formula  space group  system  method  remark  result
Na$_{3}$VO$_{3}$S  R3c  -  AM05  -  calculated largest eigenvalue gap in the neighborhood of the Fermi level 3.035 eV; calculated E$_{LUMO}$ − E$_{HOMO}$ 3.035 eV
Ti$_{4}$InGeC$_{2}$  P$\bar{6}$m2  neutral In vacancy, supercell of 32 atoms  HISS  -  density of states N(E) averaged over approximately E$_{F}$ ± 0.4 eV 0.362 states/eV per atom
SrCaAs$_{2}$P$_{4}$  P1  -  SOGGA11-X  -  calculated band-gap energy 2.71 eV
Ir$_{3}$B$_{2}$  Fdd2  neutral Ir vacancy (site 2 of 2), supercell of 30 atoms  hybrid DFT (HSE06)  -  density of states N(E) averaged over approximately E$_{F}$ ± 0.4 eV 0.366 states/eV per atom
Ba$_{2}$CuBiO$_{6}$  I4/mmm  neutral Bi vacancy, supercell of 40 atoms  PBEsol+SOC  doubtful: the moment doesn't fit the electron count, so bands are partly filled on this k-mesh  total spin magnetic moment of the cell 2.412 Bohr magnetons; highest spin magnetic moment among all atomic sites 0.311 Bohr magnetons; maximum on-site orbital magnetic moment (absolute value) 0.007 Bohr magnetons
Cu$_{2}$CrS$_{4}$  P$\bar{4}$2m  -  rVV10  -  bulk elastic modulus 32 GPa
La4Te3S  R-3m  -  PET-OMat-S (machine-learned potential)  -  V/N 31.7 Å³ per atom
LuSc$_{3}$C$_{2}$F$_{4}$  Cm  -  r2SCAN+SOC  doubtful: it includes the strain energy of another functional's geometry  E$_{form}$ -2.71 eV per atom
Nb$_{4}$O$_{5}$  P4$_{2}$/nmc  -  OFR2  -  density of states N(E) averaged over approximately E$_{F}$ ± 0.4 eV 0.318 states/eV per atom
Mg$_{5}$ZnGa$_{6}$(001) surface  Immm  thickness t = 6.3 Å  N12  -  work function Φ 3.56 eV
Sc$_{4}$ZrRh$_{5}$  P4/mmm  -  DFT (PBEsol)  without LO-TO splitting  highest Γ-point phonon frequency 314 cm-1
Y$_{2}$InAlN$_{4}$  Pm  substitutional Si impurity at the Al site, sublattice concentration 1/4  DFT (r2SCAN)  -  unit-cell edge length a 5.444 Å; b-axis lattice constant 3.589 Å; lattice constant c 6.326 Å; ⟨d⟩ from the doped site to its 4 NNs 1.822 Å; relative change in mean atomic volume 0.131 %
Nb$_{2}$RuSi$_{2}$  C2/m  -  DFT (r2SCAN)  -  unit-cell edge length a 8.609 Å; b-axis lattice constant 8.609 Å; lattice constant c 4.082 Å
In$_{2}$GaSe$_{2}$S  P3m1  neutral In vacancy (next to 1 Ga and 3 S), supercell of 36 atoms  HSE06+D3(BJ)  -  calculated largest eigenvalue gap in the neighborhood of the Fermi level 0.810 eV; calculated E$_{LUMO}$ − E$_{HOMO}$ 0.000 eV
strontium molybdate (SrMoO$_{4}$)  P2$_{1}$/c  -  HISS  -  calculated band-gap energy 6.66 eV
L12 Ag$_{3}$In  -  substitutional Ni impurity at the Ag site, sublattice concentration 1/24  DFT-LDA  doubtful  density of states N(E) averaged over approximately E$_{F}$ ± 0.4 eV 0.351 states/eV per atom
Sr$_{2}$CaI$_{6}$  -  substitutional S impurity at the I site (next to 2 Ca and 1 Sr) in a sheet, sublattice concentration 1/18  DFT (PBEsol)  -  ionization energy 6.24 eV
Sr2CuO2ClBr  I4mm  -  DFT (r2SCAN)  -  E$_{form}$ -2.30 eV per atom
Li$_{2}$ScInTe$_{4}$  Fdd2  -  hybrid DFT (HSE06)  -  calculated band-gap energy 0.48 eV
Li2UBr6  C2/m  -  HISS  -  calculated band-gap energy 4.25 eV
Y$_{2}$Ge$_{3}$N$_{4}$O$_{3}$  P$\bar{4}$2$_{1}$m  -  DFT (r2SCAN)  -  hole effective mass m$_{h}$* harmonically averaged over directions 1.852 mₑ
SrAuZn$_{2}$Sn(100) surface  I4mm  thickness t = 8.9 Å  DFT (PBEsol)  -  work function Φ 3.36 eV
RuRhAlSi(110) surface  F$\bar{4}$3m  thickness t = 10.4 Å  DFT-LDA  -  work function Φ 5.15 eV
CoPtAl$_{2}$  P2$_{1}$  -  HSEsol  -  calculated band-gap energy 0.00 eV